With harmonic transition-state theory on r²SCAN+rVV10//rev-vdW-DF2, we obtain for the reaction Ru(EtCp)2* + O* → Ru(EtCp)* + cyclo[C(CH2CH3)(O)CHCHCHCH]* on Ru(10-15) (remark: the same calculation in rev-vdW-DF2 missed its lab check on barriers; a much lower path may exist; only an estimate, as no saddle converged) a log10 of the forward rate constant in s⁻¹ (200 °C, per site at unit coverages) of -6.2, a log10 of the forward rate constant in s⁻¹ (300 °C, per site at unit coverages) of -3.0, a log10 of the forward rate constant in s⁻¹ (400 °C, per site at unit coverages) of -0.8 and a log10 of the backward rate constant in s⁻¹ (300 °C, per site at unit coverages) of -9.2. Calculations on the reaction MoO2(acac)* → MoO(acac)* + O* on Mo(321) (acac: acetylacetonate) with harmonic transition-state theory on RPBE//rev-vdW-DF2 yield a log10 of the forward rate constant in s⁻¹ (200 °C) of 11.8, a log10 of the forward rate constant in s⁻¹ (300 °C) of 12.0, a log10 of the forward rate constant in s⁻¹ (400 °C) of 12.1 and a log10 of the backward rate constant in s⁻¹ (300 °C, per site at unit coverages) of 3.1.